SiCl₃CH₃* dissociation to CH₃* + SiCl₃* on CoSi₂(111)-Si by rev-vdW-DF2 (remark: this method missed its lab check; a structure isn't fully relaxed) → energy barrier for the surface reaction from the adsorbed initial state 2.00 eV, saddle-point energy with respect to the gaseous reactant 1.59 eV
non-crystalline In–Ga–Zn oxide with [In]:[Ga]:[Zn] = 4:1:1, O atom (bonded to 3 In and 1 Zn; 3.85 Å from the defect) at an O vacancy holding one H (charge -1; as H on metal; the missing O was bonded to 1 In and 2 Ga; nearest metals Zn at 1.7 Å, In at 1.8 Å, In at 2.3 Å, In at 2.4 Å and Ga at 3.5 Å) by r2SCAN meta-GGA (remark: such values missed their lab check; a learned potential made the glass; metals trap two of the electrons, and in HSE06 such forms are almost never as stable as charge +1) → C_Q(¹⁷O) -2.17 MHz, electric-field-gradient (EFG) asymmetry η 0.72
*AlClF → *AlCl + *F on the Al/Ir-terminated IrAl(110) facet by harmonic transition-state theory on r2SCAN+rVV10//rev-vdW-DF2 (remark: the same calculation in rev-vdW-DF2 missed its lab check on barriers) → 200 °C forward rate constant, log10(k/s⁻¹) 2.2, 300 °C forward rate constant, log10(k/s⁻¹) 4.1, 400 °C forward rate constant, log10(k/s⁻¹) 5.4, base-10 logarithm of the per-site reverse rate constant in s⁻¹ at 300 °C and unit coverages 11.5
the aqueous equilibrium [AlF(H2O)5]²⁺ ⇌ [AlF(OH)(H2O)4]⁺ + H⁺ by DLPNO-CCSD(T)/CBS//B3LYP-D4 plus ωB97M-V/SMD solvation with no outer waters and a literature proton hydration energy (remark: the same calculation in ωB97M-V/SMD missed its lab check; the method's mean absolute error on like measurements is 4.4 log units) → dissociation constant (pKa, 25 °C) 0.8
a-InGaZnO₄ cooled at a rate of 270 × 10¹² K/s, O atom (bonded to 2 In and 2 Zn at 1.90 to 2.23 Å), non-defective cell, melt-quench realization 7 by r2SCAN meta-GGA (remark: such values missed their lab check; a learned potential made the glass) → C_Q(¹⁷O) 2.59 MHz, electric-field-gradient (EFG) asymmetry η 0.55
amorphous SiO₂ surface with 4.1 OH groups per nm², band of the antisymmetric Si-C stretch of CH3 bonded to Si (mixed with the rock of CH3 bonded to Si; skeletal bend at Si bonded to two C, N and O; one mode per cell) at the reacting site after the step O-H* + SiMe3(NMe2) → O-SiMe2(NMe2)* + CH4, cell area 1.5 nm² by r2SCAN+rVV10 (remark: one small patch, and a learned potential made the glass; noisy force constants; the product may have lower forms) → bond-projected interatomic force constant in Cartesian coordinates 15.9 eV/Å², proportion of the band due to the named motion 37 %
cleavage of iodine from surface-bound SiIOH, with SiOH and I both staying adsorbed, on tetragonal MoSi₂(112) terminated by silicon by RPBE//rev-vdW-DF2 → energy barrier for the surface reaction from the adsorbed initial state 0.12 eV
Ru (P6₃/mmc), unsupported (101̄0) film with a thickness of 0.23 nm, made, 2-atomic-layer slab, Ru termination on both sides, each cut 0.78 Å above the adjacent layer, 300 K, current ∥ [0001] by PBEsol on rescaled r2SCAN geometries (remark: not checked against measurements; the relaxation wasn't fully converged) → conductance per unit width in the ballistic limit (Fermi energy shifted by -0.2 eV) 5.47 G₀/nm, conductance per unit width in the ballistic limit (Fermi energy shifted by -0.1 eV) 6.04 G₀/nm, conductance per unit width in the ballistic limit (Fermi energy shifted by +0.1 eV) 6.04 G₀/nm, conductance per unit width in the ballistic limit (Fermi energy shifted by +0.2 eV) 6.09 G₀/nm
gaseous Zn(NiPr2), name: (diisopropylamido)zinc by r2SCAN-D4//ωB97X-D3(BJ) (remark: not checked against measurements; a ground state's spin is unsure; the ion is at best metastable) → first adiabatic ionization energy 6.81 eV
N_2O≡Si dangling bond near the Si(001)/Si₂N₂O interface, 3.4 Å into the amorphous Si2N2O from interface 2, total charge 0, reaction: Si• + H2O → Si-OH + H by r2SCAN+rVV10 (remark: one path at one site in one model; the bonds that change differ from those named; the released atom ends up bonded, not free; not checked against measurements) → Ea,rev 1.77 eV
Ta(CH₃)₂Cl* dissociation to Ta(CH₃)Cl* + CH₃* on Al₃Ta(110)-Al by RPBE//rev-vdW-DF2 (remark: this method puts whole depositions too far uphill) → ΔE_rxn (species adsorbed separately) -0.20 eV
surface formed by adsorbing HF on bare GaAs(110) at an areal density of 6.7 nm⁻², removal of one surface atom as GaF(g), 1.35 nm² surface cell by rev-vdW-DF2//r2SCAN+rVV10 (remark: not checked against measurements; an upper bound) → removal energy of the most easily removed site found, with surface species providing any ligands 2.32 eV
β-Si₃N₄ (P6₃/m), Si vacancy defect complexed with substitutional O on the N site, minimum-energy configuration at every charge state by r2SCAN meta-GGA (remark: not checked against measurements) → min eig(Pij), elastic dipole tensor, q = -3, EF − E_VBM = 0 (positive for expansion) -0.2 eV, intermediate principal value of the elastic dipole tensor (positive = expansive) for charge state -3, Fermi level at the VBM 9.5 eV, largest principal value of the elastic dipole tensor in charge state -3 with the Fermi level at the VBM (positive for lattice expansion) 11.1 eV
diamond cubic Si, substitutional Te dopant, charge +1, spin 1/2, about Td symmetry, nucleus: Si with 4 Si at 2.36 Å, 4.26 Å from the atom with the most spin, mean of 12 alike by r2SCAN on HSE06 geometries (remark: probably depends on the cell's size; sensitive to the k-mesh) → spin-up minus spin-down electron count in the atom's Voronoi cell 0.002 electrons
dimethylaluminum chloride on clean Ni(100), 1.04 intact molecules per nm² by r2SCAN+rVV10 (remark: at best metastable, as a reacted form is lower in r2SCAN+rVV10) → shortest bond length between an Al atom of the adsorbate and an Ni atom of the surface 2.33 Å, shortest bond length between an C atom of the adsorbate and an Ni atom of the surface 2.04 Å, largest adsorption-induced change in Al-C bond length 0.271 Å, largest adsorption-induced change in Al-Cl bond length 0.023 Å, largest adsorption-induced change in C-H bond length 0.016 Å
LiAuSn (P6₃/mmc), r2SCAN lattice parameters and atomic positions by r2SCAN + spin-orbit coupling → a-axis ρ₀λ figure of merit in the constant-mean-free-path approximation 15.8 ×10⁻¹⁶ Ω m², c-axis ρ₀λ figure of merit in the constant-mean-free-path approximation 11.4 ×10⁻¹⁶ Ω m², resistivity × mean free path (constant MFP, based on direction-averaged conductivity) 14.0 ×10⁻¹⁶ Ω m²
zircon-type ZrSiO₄, H interstitial defect, chemical potentials referenced to the elemental phases by HSE06 hybrid DFT (remark: a lower state may be missing; not checked against measurements) → E_form (EF at midgap) 0.51 eV, equilibrium charge state for a mid-gap Fermi level 1 e, energy of formation for net charge +1 with the electron chemical potential at the VBM -2.72 eV, energy of formation for net charge -1 with the electron chemical potential at the VBM 6.71 eV
loss of N⁺ from gas-phase N₂O⁺ leaving neutral NO, parent molecule: nitrous oxide by ωB97M-V//ωB97X-D3(BJ) (remark: not checked against measurements) → ΔE of dissociation at 0 K 6.68 eV
Pca2_1 HfO₂ (001) slab in vacuum (12 cation layers), P ∥ c, 2 H₂O(ads) per face and 1 H⁺ transferred (+ face → − face) per 26 Å² cell by r2SCAN on r2SCAN+rVV10 geometries (remark: not checked against measurements) → surface formation energy (mean of both faces, relative to the crystal and free H2O at 0 K) -0.22 J m⁻², relative energy (references: bulk monoclinic P21/c and free H₂O, 0 K) 32.2 meV per cation, ΔE_bulk of the parent phase relative to the m-phase (P21/c) 61.7 meV per cation
amorphous indium-gallium oxide (1:1 In:Ga), Ga atom (with a share of the trapped electrons; neighbours O at 1.90, 1.90, 2.00 and 2.16 Å; nearest metal In at 2.65 Å; 3.3 Å from the defect) at interstitial H (charge -1; as a hydroxyl; nearest metals Ga at 2.5 Å, Ga at 2.5 Å, Ga at 2.5 Å, In at 2.5 Å and Ga at 3.1 Å) by r2SCAN ΔSCF (remark: not checked against measurements; a learned potential made the glass; metals trap two of the electrons, and in HSE06 such forms are almost never as stable as charge +1; includes a lasting rearrangement of the glass; without the cell's charged background, about 0.2 eV higher per unit of positive charge) → Ga 2p core-level shift (CLS) from the mean Ga binding energy in the pristine film -0.35 eV
MoSi₂(110)/TaN(111)/MoSi₂(110) trilayer (C11b MoSi₂, 7 atomic layers of N-terminated rock-salt TaN), bottom-to-top order, 3:7:3 commensurate interface supercell (surface cells per layer), max. strain 3.3%, layer-to-layer twist of close-packed rows 19°, then 19° by LAK + Landauer transport (remark: the same calculation in r2SCAN missed its lab check on sharp joins of pure metals; an idealized interface; sensitive to the cell, as the crystal has few channels) → ASR (area-specific resistance) 60.8 fΩ m², 1 − T̄ (T̄ = mean electron transmission probability) 86.6 %, Landauer conductance per unit area 0.01424 ×10¹⁵ S/m²
adsorbed CCC on Si-terminated C54-TiSi₂(111) by rev-vdW-DF2 (remark: the surface itself rearranges) → closest C(ads)–Si(surf) contact 1.82 Å, closest C(ads)–Ti(surf) contact 2.19 Å, longest carbon-carbon bond length in the adsorbate 1.45 Å
Cu₂O(100) with 5.6 bridging OH/nm² (model of native copper oxide), reaction [C4H9O3P]H* + MoCl5 → [C4H9O3P]MoCl4* + HCl at a full inhibitor layer of butylphosphonic acid (bound by BuPO3H2 + OH* → PC4H10O3* + H2O; 5.6 per nm²), less one molecule per cell,, 1.43 nm² surface unit cell, gas-phase pressure of 10 Pa by transition-state theory on HSE06-D3(BJ)//r2SCAN+rVV10 (remark: not checked against measurements; from a constrained structure, not a true saddle; its electronic state is in doubt; the adsorbed precursor is ionized, so this holds only at about one per cell; the reference layer relaxed to a lower form; the true top may be higher; with estimated vibrations) → lg(r_net / s⁻¹) per site, competing pathways excluded, T = 250 °C -7.0, lg(r_net / s⁻¹) per site, competing pathways excluded, T = 400 °C -5.7, lg(r_net / s⁻¹) per site, competing pathways excluded, T = 550 °C -4.8
a-Al₂O₃ (F coverage: 7.2 nm⁻²), reaction F* + aniline → NHPh* + HF, 1.11 nm² surface unit cell, gas-phase pressure of 10 Pa by transition-state theory on optB88-vdW//r2SCAN+rVV10 (remark: not checked against measurements; one patch of a glass that a learned potential made; the slab has a lower form) → Arrhenius activation energy for product desorption into the gas phase at 250 °C 0.32 eV, log10 k_des (k_des in s⁻¹) for the gaseous product at 250 °C 12.0
gaseous CoF(OH), name: fluoro(hydroxo)cobalt by ωB97M-V//ωB97X-D3(BJ) → 2S+1 (ground state) 4
fluorine-terminated m-ZrO₂(1̄11) with a F surface density of 18.0 nm⁻², reaction Zr(hfac)3* + F* → Zr vacancy + ZrF(hfac)3(g) at a top Zr atom (originally bonded to already come out onto the surface, 6.4 Å from its site, and has 6 F), surface: rebuilt, cell area: 1.33 nm² by ωB97M-V//r2SCAN+rVV10 (remark: not checked against measurements; crowded by its periodic images; the surface has many rebuilt forms, and lower ones may exist; the surface is metastable, as it has a lower form) → energy change on desorption of the etch product 3.34 eV
gas-phase reaction Sn(iPr)(NMe2)3 + NH3 → Sn(NH2)(NMe2)3 + C3H8 by transition-state theory on ωB97M-V//PBE0-D3(BJ) (remark: not checked against measurements; the barrier from the reactants' complex may be much higher) → log10 of the pseudo-first-order rate coefficient (s⁻¹) at 200 °C under 100 Pa of the co-reactant -16.7, log10 of the pseudo-first-order rate coefficient (s⁻¹) at 300 °C under 100 Pa of the co-reactant -13.3, log10 of the pseudo-first-order rate coefficient (s⁻¹) at 400 °C under 100 Pa of the co-reactant -10.9
Mo₂C (Pbcn), diffusion of interstitial W, b > c > a by optB86b-vdW on r2SCAN geometries (remark: not checked against measurements; a lower path may be missing) → activation energy for migration within the (001) plane 1.05 eV, barrier to long-range 3D migration 1.09 eV, dissolution energy of W at the rate-limiting saddle point (reference: bulk tungsten) 6.86 eV, direct interstitial hopping barrier (no intermediate substitutional configuration) 0.80 eV
amorphous Hf2Si2O5N2, reaction Hf-N + H2O → Hf-OH + H-N of one molecule with one Hf-N bond, at one 2.01 Å bond picked for a low transition state, with the attacked Hf bonded to 3 O and 2 N, and the leaving N to 4 Hf at angles of 96°, 103° and 151° to the bond by transition-state theory on r2SCAN+rVV10 (remark: not checked against measurements; a learned potential made the glass; other bonds change too; may be several orders of magnitude too high; the search is unsure in glasses with a metal; the attacked bond doesn't fully break; no tunnelling or back reaction) → log₁₀ k (k in s⁻¹, from the reactant complex, 25 °C) 11.9, decadic logarithm of the rate in s⁻¹, normalised per bond, with the dissolved molecules in equilibrium with 1 bar of gas at 25 °C 11.9
amorphous ZrO₂ film on amorphous Al₂O₃, O atom (bonded to 1 H at 0.96 Å and 3 Zr at 2.21 to 2.40 Å; bonded to the added H; 0.5 Å into the amorphous ZrO2 from the interface) at interstitial H (charge +1; at the interface) in a stack by PBEsol ΔSCF on HSE06 geometries (remark: atoms' shifts narrowly missed their lab check; one small model of the interface) → O 1s BE shift vs. the same atom without the defect 2.43 eV, O 1s ΔBE, initial-state part (with defect minus without, same atom) 1.61 eV, final-state contribution to the O 1s core-level shift relative to the same atom without the defect 0.82 eV
hydroxylated monoclinic ZrO2(-111), with 4.5 bridging OH per nm², reaction RuCp2 → Ru(C5H5)* + C5H5* (RuCp2 = bis(cyclopentadienyl)ruthenium), 1.33 nm² cell, gas at 10 Pa by transition-state theory on HSE06-D3(BJ)//r2SCAN+rVV10 (remark: r2SCAN+rVV10 missed its lab check on sticking probabilities; the product can fall back, so it assumes a further step that takes 1 s; the saddle may be that of another motion; with estimated vibrations) → lg(r_net / s⁻¹) per site, competing pathways excluded, T = 150 °C -15.3, lg(r_net / s⁻¹) per site, competing pathways excluded, T = 250 °C -14.7, lg(r_net / s⁻¹) per site, competing pathways excluded, T = 350 °C -14.3, lg(r_net / s⁻¹) per site, competing pathways excluded, T = 450 °C -14.1
gas-phase ion-pair formation e⁻ + PdCl2(PMe3) → PdCl(PMe3)⁺ + Cl⁻ + e⁻ by PBE0-D3(BJ)//ωB97X-D3(BJ) (remark: not checked against measurements) → thermochemical threshold at 0 K 6.92 eV